Simulation summary

compound  space group  case  method  remark  result
gas-phase abstraction Ti(N(CH3)2)3Cp + H → Ti(CH3NCH2)(N(CH3)2)2Cp + H2  -  -  transition-state theory with Eckart tunneling on r2SCAN-D4//ωB97X-D3(BJ)  not checked against measurements  log₁₀ of the second-order rate constant (cm³ molecule⁻¹ s⁻¹) in the infinite-pressure limit at 100 °C -8.8; log₁₀ of the second-order rate constant (cm³ molecule⁻¹ s⁻¹) in the infinite-pressure limit at 200 °C -9.1; log₁₀ of the second-order rate constant (cm³ molecule⁻¹ s⁻¹) in the infinite-pressure limit at 300 °C -9.3; log₁₀ of the second-order rate constant (cm³ molecule⁻¹ s⁻¹) in the infinite-pressure limit at 400 °C -9.4
silicon (Si)  -  (Si_i–Sb_Si) defect complex, charge 0, spin 1/2, about Cs symmetry, nucleus: Si with 4 Si at 2.33 to 2.36 Å, 5.25 Å from the atom with the most spin, mean of 2 alike  HSE  the isotropic part lacks core polarization  eigenvalue of A(²⁹Si) closest to zero -18.6 MHz; ²⁹Si A-tensor principal component of second-largest magnitude -18.9 MHz; ²⁹Si principal hyperfine coupling constant of largest magnitude -23.4 MHz
a-HfO2 (6.7 OH/nm²)  -  reaction C4H12NOSi* + H* → C4H13NOSi at a full inhibitor layer of bis(dimethylamino)dimethylsilane (bound by SiMe2(NMe2)2 + H* → SiC4H12N* + C2H7N; 1.7 per nm²), A = 1.19 nm² per cell  HSE06-D3(BJ)//r2SCAN+rVV10  r2SCAN+rVV10 missed its lab check on layers' densities and losses; one patch of a glass that a learned potential made  activation barrier 1.04 eV; ΔE_r (products adsorbed on the surface) 0.99 eV; energy change of reaction, with the gaseous product released from the surface 2.67 eV; energy of desorption of the volatile product 1.68 eV
SiF(a) + H(a) → HF(a) + Si(a) on Mo(110)  -  -  RPBE//rev-vdW-DF2  -  E_act vs. separately adsorbed reactants 2.57 eV
niobium trialuminide (Al3Nb)  I4/mmm, #139  atomic site-swapping disorder, D022 phase, LRO parameter η = 0.50, with 1 fully ordered and 0 fully disordered, no thermal vibrations, isotropic average  LDA + Kubo-Greenwood on PBEsol geometries  not checked against measurements; unreliable and perhaps mostly an artifact, as the method gives even the perfect crystal a sizable resistivity; the host has few or slow carriers, so it may be off severalfold; a cell changed shape, which a film might not allow  residual electrical resistivity 159 micro-ohm cm
reaction of Si(OH)(NH2)3 with H3PO4 in aqueous solution to form NH3 and Si(OH)(NH2)2(OP(O)(OH)2)  -  1 molar in pure water, molecules treated as undissociated, explicit solvent omitted  PBE0-D3(BJ)/SMD//B3LYP-D4  checked against only a few measurements  Gibbs free energy change for the reaction at 25 °C -76.4 kJ mol⁻¹
reactant complex of the gas-phase reaction Si(CH3)3(N(CH3)2) + HOSiH2OSiH2OH → Si(CH3)3(OSiH2OSiH2OH) + HN(CH3)2  -  singlet; path: proton relay through the neighboring OH; second reactant: a molecular model of a pair of neighbouring silanols; surface modeled: silica  ωB97X-D3(BJ)  -  Si–O distance (bond formed in the reaction) 4.75 Å; Si–O Mayer BO (bond made in the reaction) 0.00; H–N distance (bond formed in the reaction) 1.71 Å; H–N Mayer BO (bond made in the reaction) 0.12; H–O distance (bond formed in the reaction) 2.08 Å; H–O Mayer BO (bond made in the reaction) 0.05
orthorhombic antipolar Hf0.5Zr0.5O2 (space group No. 61, Pbca) containing cerium on 25% of its cation sites  -  unstressed, disorder represented by a single Hf12Zr12Ce8O64 quasirandom cell  r2SCAN+rVV10  not checked against measurements  energy difference from the polar Pca2_1 phase, E − E(Pca2_1) -0.9 meV per formula unit
β-Si3N4(0001) with 6.0 NH2 and 6.0 NH per nm²  -  etch step (*N)2(*NH)SiBr + H2O(g) → (*N)2SiBr(OH)···*NH2 (H2O adding across the Si-N back bond (to *NH)), 1.50 nm² cell  r2SCAN+rVV10  not checked against measurements; other bonds change too; the product isn't quite the equation's  E_rxn (product minus isolated reactants) -1.19 eV
aqueous cleavage of the Si-O bond of Si(OH)2-O in the ring Si(OH)2O(Si(OH)2O) (a cluster model of strained SiO2) by OH⁻  -  plus 3 explicit H2O, etchant conc. 1 M, proceeding associatively  ωB97M-V/C-PCM//B3LYP-D4  this method missed its lab check  ΔG_RC relative to isolated reactants (T = 25 °C) -41.1 kJ mol⁻¹; relative Gibbs free energy of TS1 (Si-O bond forming and 2 H transfers, 25 °C, separated reactants set to zero) -0.4 kJ mol⁻¹; free energy of the adduct intermediate relative to the isolated reactants at 25 °C -68.4 kJ mol⁻¹; relative free energy of TS2 at 25 °C (Si-O cleavage, separated reactants taken as zero) -65.8 kJ mol⁻¹; ΔG_PC relative to isolated reactants (T = 25 °C) -116.7 kJ mol⁻¹
gallium antimonide (GaSb)  F-43m, #216  N_Sb at the (111) CTB, rotational twin, charge state 0  r²SCAN  -  Q_Bader(N), site nearest the fault plane -1.48 e; d_min(N–X) at the site nearest the fault plane, X = any neighboring atom 2.087 Å; Bader charge of N far from the fault -1.47 e; N nearest-neighbour distance far from the fault plane 2.085 Å; relaxation volume far from the fault -46.9 Å³
GeSi3  P-4m2  Hf on Si's site, an ordered alloy, on the 2g site with 2 Si + 2 Ge neighbours at a mean 2.38 Å, with the pure elements as reservoirs  r2SCAN with HSE06 band edges  not checked against measurements  formation energy ΔE_f with the Fermi level at the center of the bandgap 2.14 eV; ground-state defect charge for E_F − E_V = E_g/2 0.00 e
silicon carbodiimide nitride (Si2CN4)  Aea2, #41  F_i, chemical potentials referenced to the elemental phases  rev-vdW-DF2 with HSE06 band edges  a lower state may be missing; not checked against measurements  formation energy ΔE_f with the Fermi level at the center of the bandgap -2.40 eV; ground-state defect charge for E_F − E_V = E_g/2 -1 e
a-InGaZnO4 at a low density of 5.24 g/cm³  -  Zn atom (neighbours O at 1.90, 1.95 and 2.06 Å; H at 1.64 Å; nearest metal Zn at 2.82 Å; 1.64 Å from the defect) at an O vacancy holding one H (charge 0; as H on metal; the missing O was bonded to 1 Ga and 2 Zn; nearest metals Ga at 1.8 Å, Zn at 1.9 Å, Zn at 2.1 Å, Zn at 2.8 Å and Zn at 3.8 Å)  LAK on r2SCAN geometries  not checked against measurements; a learned potential made the glass; it may ionize in a larger cell; the isotropic part lacks core polarization; this form is never the stable one in HSE06  contact hyperfine coupling to the Zn-67 nucleus 36.4 MHz; ⁶⁷Zn hyperfine tensor eigenvalue closest to zero 32.6 MHz; ⁶⁷Zn HFC tensor principal value of intermediate magnitude 34.3 MHz; ⁶⁷Zn hyperfine tensor eigenvalue of greatest magnitude 42.4 MHz
gas-phase dissociative ionization e⁻ + HfCl4(NMe3) → HfCl4 + NMe3⁺ + 2 e⁻  -  -  PBE0-D3(BJ)//ωB97X-D3(BJ)  not checked against measurements  thermochemical onset at 0 K 8.58 eV
Al-terminated NiAl(100) with one Ni atom 1.4 Å below the surface replaced by As  -  -  rev-vdW-DF2  metastable, as the impurity lies over 1 eV lower away from the site  height of As relative to the top atomic plane of the clean surface -1.49 Å; shift of As from its lattice site 0.14 Å; distance from the arsenic atom to its nearest aluminum neighbor 2.58 Å; distance from the arsenic atom to its nearest nickel neighbor 2.64 Å; net Bader charge of As -1.58 e; max. host atom displacement 0.27 Å
C54-TiSi2(001)/O (6.8 nm⁻²)/C54-TiSi2(001) junction  -  bottom layer first, close-packed atomic rows parallel, lattice parameters ordered a < b < c  GGA-PBEsol  the same calculation in r2SCAN missed its lab check; an idealized interface; the parted faces rebuild; a lower structure may exist  work of separation for the easiest cleavage plane 1.86 J/m^2
beta-gallium(III) oxide  C2/m, #12  (Mg_Ga–C_O) defect complex, lowest formation energy configuration for each q  r²SCAN  the pair may not be bound; not checked against measurements  lowest eigenvalue of the elastic dipole tensor in charge state -1, with the Fermi level at the VBM (positive for lattice expansion) -2.6 eV; elastic dipole tensor, middle principal component, q = -1, E_F at VBM, positive if the defect expands the lattice 12.5 eV; highest elastic dipole principal value for the defect with charge -1, Fermi level at the top of the valence band (expansion positive) 16.6 eV
zincblende aluminum phosphide  F-43m, #216  As_i  HSE  -  d_NN(As–P) at q = +1 2.27 Å; d_NN(As–P) at q = 0 2.27 Å; d_NN(As–Al) at q = -1 2.28 Å
sphalerite-type AlN with Ca and Zr occupying 16.7% and 16.7% of the cation sublattice, respectively  -  unstressed, disorder represented by a single Al32Ca8Zr8N48 quasirandom cell  r2SCAN+rVV10  -  effective coordination number around N 3.5; mean bond length around N 1.950 Å
V_O defect in amorphous In-Ga-Zn oxide, In/Ga/Zn = 1/4/1  -  Δμ = 0 relative to ½O2, E_F = CBM, sample 1 with 174 atoms  DD-PBE0  a learned potential made the glass; not checked against measurements  formation energy of the energetically most favourable site, charge +2 3.07 eV
rutile titanium dioxide  P42/mnm, #136  Cu_Ti, charge -2, spin 1/2, about C2h symmetry, nucleus: Ti with 6 O at 1.85 to 2.12 Å, 3.44 Å from the atom with the most spin, mean of 2 alike  HSE  -  integrated spin magnetization in the atom's Voronoi volume 0.008 electrons; atomic p spin population ρ_p (PAW sphere) 0.001 electrons; d-orbital spin population in the atom's PAW sphere 0.009 electrons
gas-phase dissociation iPrCpH⁺ → C5H5 (SMILES [C]1=CC=CC1) + iPr⁺  -  parent molecule: 1-isopropylcyclopentadiene  ωB97M-V//ωB97X-D3(BJ)  not checked against measurements  dissociation energy at 0 K 3.95 eV
a-SiO2 (4.1 OH/nm²)  -  reaction O-H* + Si2H6 → O-SiH2(SiH3)* + H2 (first ligand exchange), in-plane supercell area of 1.45 nm²  transition-state theory on HSE06-D3(BJ)//r2SCAN+rVV10 with a ωB97M-V cluster correction  r2SCAN+rVV10 missed its lab check on barriers; one patch of a glass that a learned potential made  log10 of the pseudo-first-order rate constant (s⁻¹) for reaction of a free site with the gas at 1 Torr and 100 °C -14.6; log10 of the pseudo-first-order rate constant (s⁻¹) for reaction of a free site with the gas at 1 Torr and 200 °C -11.4; log10 of the pseudo-first-order rate constant (s⁻¹) for reaction of a free site with the gas at 1 Torr and 300 °C -9.3; log10 of the pseudo-first-order rate constant (s⁻¹) for reaction of a free site with the gas at 1 Torr and 400 °C -7.8; common logarithm of the rate coefficient in s⁻¹ for reaction from the adsorbed state at T = 100 °C -12.1; common logarithm of the rate coefficient in s⁻¹ for reaction from the adsorbed state at T = 200 °C -7.3